{"compound": "AuCu₂Al", "space_group": "No. 123", "method": "r2SCAN", "mean density of states in a window of roughly ±0.2 eV centred on EF [states/eV per atom]": 0.285, "mean Fermi velocity ⟨vF⟩ [10⁵ m/s]": 11.42}
{"compound": "InNi₈CuSn₂", "space_group": "No. 156", "method": "PBEsol", "mean atomic volume [A^3/atom]": 13}
{"compound": "ordered Mg₀.₅Hg₀.₂₅Zn₀.₂₅Te", "space_group": "No. 156", "method": "SevenNet-0 (machine-learned potential)", "remark": "without LO-TO splitting", "highest optical phonon frequency at Γ [cm^-1]": 253}
{"compound": "VZrCN", "space_group": "No. 99", "method": "PBEsol", "mean atomic volume [A^3/atom]": 11}